Computed values

Formula	Symmetry	System	Method	Result
lithium rhodium silicide (LiRh$_{2}$Si$_{2}$)	P4/mbm, tetragonal	In-for-Si substitution, 1/12 substitution	LDA	density of states N(E) averaged over approximately E$_{F}$ ± 0.4 eV 0.259 states/eV per atom
hafnium nickel silicide (HfNi$_{2}$Si$_{2}$)	I4/mmm, tetragonal	(100) face, film thickness 7.5 Å	PBE	computed energy gap 0.00 eV